DFT results

Task: estimate the LAK on r²SCAN geometries result for an O atom (neighbours Ga at 1.92 Å (which has 4 O), Zn at 1.98 Å (4 O), Zn at 2.04 Å (4 O), In at 2.24 Å (4 O); 3.11 Å from the defect) at an O vacancy (charge +1; the missing O was bonded to 1 In, 1 Ga and 1 Zn; nearest metals In at 2.3 Å, Zn at 2.6 Å, Zn at 2.8 Å, Ga at 2.9 Å and In at 3.1 Å) in low-density a-InGaZnO$_{4}$ model with ρ = 5.24 g·cm⁻³ (remark: not checked against measurements; a learned potential made the glass; it may ionize in a larger cell; this form is never the stable one in HSE06).
Answer: one-third of the trace of the ¹⁷O hyperfine tensor -124 MHz, smallest-magnitude ¹⁷O A-tensor principal component -115 MHz, ¹⁷O hyperfine tensor eigenvalue of second-largest magnitude -116 MHz and oxygen-17 principal hyperfine parameter A of largest magnitude -143 MHz